Calculated properties

| Compound | Case | Method | Nearest surface Ir distance from adsorbate H [Å] | H–H bond length in the adsorbate [Å] |
|---|---|---|---|---|
| H2 adsorbed on Si-terminated IrSi(011) (axes b < a < c) precovered with 8.9 Cl per nm² | 1.57 nm² cell | rev-vdW-DF2 | 1.81 | 0.87 |